r2SCAN+D3(BJ) gives ordered Al0.75In0.25Se2 (No. 8) an E_form of -0.7 eV/atom.
HSE06 gives LiCaAs (P63/mmc) (remark: doubtful: it includes the strain energy of another functional's geometry) an E_form of -1.2 eV/atom.
r2SCAN predicts that MgCd2ZnSe4 (No. 111) has an E_form of -0.9 eV/atom.
rVV10 predicts that LaCl2Br (No. 166) has an E_form of -2.4 eV/atom.
HSE06 predicts that YAu2In2 (No. 139) (remark: doubtful: it includes the strain energy of another functional's geometry) has an E_form of -0.6 eV/atom.
HSE06 gives Ca2Ag2SeTeF2 (No. 99) an E_form of -2.1 eV/atom.
HSE06 gives ZrVNbN3 (No. 156) an E_form of -1.2 eV/atom.
HSE06 predicts that Zr2NiSn (No. 11) has an E_form of -0.5 eV/atom.
PBEsol predicts that BaCuSnSb (No. 63) has an E_form of -0.6 eV/atom.
r2SCAN gives AgCu2AsS4 (I-42m) an E_form of -0.3 eV/atom.
TM gives Sc3Hf2AlRh6 (No. 71) an E_form of -0.9 eV/atom.
PBEsol gives ordered Sr0.75Ca0.25F2 (No. 139) an E_form of -3.9 eV/atom.